| Crystal | Symmetry | Theory | Result |
|---|---|---|---|
| In₅GaS₆ | P2₁/m, monoclinic | DFT (r2SCAN) | m*_DOS (electrons) 0.60 mₑ; electron effective density of states (Nc) at room temperature 1.2e+19 cm^-3; energy separation between the two lowest conduction bands 0.18 eV; hole eff. mass 0.62 mₑ; m*_DOS,h 0.92 mₑ; effective DOS Nv (T = 300 K) 2.2e+19 cm^-3 |
| HfZrTa2Ge2 | I4mm | DFT (r2SCAN) | formation energy -0.67 eV per atom |
| NaMoO(P2O7) | P212121 | r²SCAN+U | bulk elastic modulus 34 GPa |
| Hf₂CoCuSn₂ | P3m1, trigonal | DFT (r2SCAN) | interband imaginary permittivity ε″ at 3 eV 16; interband imaginary permittivity ε″ at 5 eV 11 |